DFT results

DFT-HSE06 gives Mg4Sn3GeAs8 [P1] a computed lowest direct bandgap of 1.385 eV.
MACE-MPA-0 (machine-learned potential) gives rhombohedral potassium dysprosium telluride (KDyTe2) [R-3m, no. 166] a cell volume per atom of 36.2 Å³ per atom.